Computed values

| Compound | System | Theory | Remark | Absolute IR intensity A per cell (E-field perpendicular to the surface) [km/mol] |
|---|---|---|---|---|
| otherwise hydrogen-terminated Si(110) surface | band of the Si-H stretch of SiH bonded to three Si (2 modes per cell) at the reacting site before the step SiH2CH3* → SiH* + CH4(g) (at two bonded surface atoms (Si-SiH2CH3 and Si-H)), 1.3 nm² per periodic cell | rev-vdW-DF2 | not checked against measurements | 11 |
| α-cristobalite SiO2(101) with 4.9 single silanols per nm² | band of the Si-O stretch of OH bonded to Si (mixed with the motion of the slab's own bonds; the higher in wavenumber of 2 such; one mode per cell) at the reacting site after the step Hf-O-H* + ZrCl4 → Hf-O-ZrCl3* + HCl (earlier: HfCl4 binds at O-H and loses Cl as HCl, then H2O replaces the grafted group's Cl with OH, releasing HCl (three times)), 1.6 nm² cell | r2SCAN+rVV10 | not checked against measurements; the product may have lower forms | 15 |